* Te₂Se (space group R3m), at 0.5 GPa: rev-vdW-DF2 volume 30.1 Å³ per atom
* W₂CoPt₉ (space group P4/mmm): EAM (force field) lowest optical phonon at the zone centre (negative if imaginary) 47.29 cm⁻¹
* Sc₅Ni (space group C2/m), at 8 GPa: HSE calculated band gap 0.00 eV
* CrAg3 (space group I4/mmm): GGA-PBEsol density 9.537 g/cm³, mean distance to the nearest neighbour 2.838 Å, lattice constant a 4.043 Å, lattice constant c 16.01 Å, mean distance from the Ag site to its 12 nearest neighbours 2.849 Å
* kyanite (Al₂SiO₅) (space group P1̄), -1% biaxial strain in the (001) plane: DD-r2SCANH (remark: doubtful: a label or description may not fit the structure that was computed) calculated smallest direct gap 10.01 eV [expt.: unstrained Al2SiO5 (kyanite, P-1): band gap = 9.4 eV (300 K, normal-incidence specular reflectance)]
* Cu4Si (space group I4/m): r²SCAN calculated band gap 0.00 eV
* TiWPt₂Al₄ (space group Pmm2): EAM (force field) lowest optical phonon at the zone centre (negative if imaginary) 69.51 cm⁻¹
* sodium trichloride (space group R3̄m), -0.5% uniaxial strain along [1-100]: LDA calculated smallest direct gap 2.326 eV